DFT results

Crystal; Symmetry; System; Functional; Remark; Density of states within about 0.2 eV of the Fermi energy [states/eV per atom]
Sc3Co2Zn; P4/mmm; -; MGGAC; -; 0.412
Mg4ZrAg5; P4/mmm; (110) slab, thickness t = 8.9 Å; GAM; doubtful; 0.644
TaIr; Pmma; (100) slab, thickness t = 13.7 Å; BLYP; -; 0.602
CaZnGe; P-62m; (10-10) slab, thickness t = 6.0 Å; BEEF-vdW; -; 0.755